Q: What does PET-MAD-S 1.6 (machine-learned potential) give for the (100) surface of Ti2PdZn (I4/mmm) (3.8 Å film)?
A: The surface formation energy is 1.8 J/m2.

Task: estimate the DFT-PBEsol result for a (11-20)-oriented surface of trigonal SrMgAg2Zn2 (P-3m1) (4.5 Å thick film).
Answer: surface formation energy 0.9 J/m2